Computed values

AgGaTe₂(110) surface (I4̄2d, tetragonal), 6.7 Å thin film / LDA / ionization potential 5.47 eV
1T-SnSe₂, free-standing 2D crystal, 5 monolayers / LDA / ionization potential 6.03 eV
B3Al2As5 (C2), (100) surface, 8.2 Å film / PBE / ionization potential 4.61 eV
BiSbSe₂Te (P2/m, monoclinic), free-standing 2D crystal, layer number N = 1 / HSE06@PBE / ionization potential 5.84 eV